r2SCAN gives ordered SnMo0.5W0.5O4 (Pmm2) (m/n superlattice, m = 2, n = 2) (remark: doubtful: the cells may be in different spin or electronic states, so their differences needn't come from the stated change) a power reflection coefficient at 589 nm of 7.213 %, a refractive index at 589 nm of 1.331 and an extinction coefficient at 589 nm of 0.552.
rVV10 predicts that PdTeSe (P3m1) (m/n superlattice, m = 1, n = 1) has a K0 of 62 GPa.
PBEsol gives Pd4YCaSi2P2 (Pmn21) (m/n superlattice, m = 2, n = 2) an average volume per atom of 16.4 Å3/atom.
MS2 gives L11 PtAg (R-3m) a calculated band-gap energy of 0.00 eV.